- Sr2CdAsSb (#36), (010) in-plane biaxial strain of +1.5%, no out-of-plane cell relaxation: optB88-vdW calculated smallest direct gap 0.286 eV
- silver scandium telluride AgScTe2 (#115): HSE calculated smallest direct gap 2.607 eV
- InGa3Te2S2 (#156), +2.25% [1-100]/[11-20] shear strain: HSE12s calculated smallest direct gap 0.545 eV
- Na3BiS4 (I-42m): HSE calculated smallest direct gap 2.439 eV, polycrystalline shear modulus in the Voigt-Reuss-Hill approximation 6.45 GPa, modulus of elasticity (Hill average) 17.65 GPa, elastic stiffness coefficient c11 29.03 GPa, elastic stiffness coefficient c12 19.33 GPa, elastic stiffness coefficient c13 20.22 GPa